IrRh₃ (Pmmm), neutral Rh-on-Ir antisite defect (Rh_Ir), 32-site supercell; r2SCAN; average outward displacement of the defect's nearest neighbors 0.004 Å; maximum change in position of a host atom 0.006 Å